Simulation summary

With HISS, we obtain for orthorhombic SnSi₄C₅ in Imm2, #44 a calculated band gap Eg of 2.15 eV.

Calculations on trigonal Ga₂NbZr₃N₂ in P3m1, #156 with HSE06 yield a calculated band gap Eg of 0.00 eV.

With BEEF-vdW, we obtain for trigonal In₂Ga₄PSb₅ in P3m1, #156 a calculated band gap Eg of 0.00 eV.

Calculations on trigonal ZrAs₂O₆F₂ in P-3m1, #164 with TPSS yield a calculated band gap Eg of 4.16 eV.